reaction CpIn(g) + HI(g) → InI(g) + C5H6(g); PBE0-D3(BJ)//ωB97X-D3(BJ); molar reaction enthalpy Δ_rH at T = 298 K: -48.6 kJ mol⁻¹
amorphous In-Ga-Zn oxide (In:Ga:Zn = 10:1:1), Ga atom (bonded to 4 O at 1.83 to 1.87 Å), defect-free, quenched sample 7; HSE06 on r2SCAN geometries (remark: such values missed their lab check; a learned potential made the glass); ⁷¹Ga quadrupolar coupling constant C_Q: -11.0 MHz